When As on N's site in wurtzite AlN in P63mc (charge +1, 1 unpaired electron) is calculated with PBEsol (remark: its small supercell probably lowers the symmetry; from a small supercell, whose images affect the defect strongly; sensitive to a small gap between the defect's levels), the As–Al stretching force constant for the 2 nearest Al neighbors is 10.4 eV/Å², the k_stretch(As–Al) for the 3rd nearest Al is 9.1 eV/Å² and the k_stretch(As–Al) for the 4th nearest Al is 6.8 eV/Å².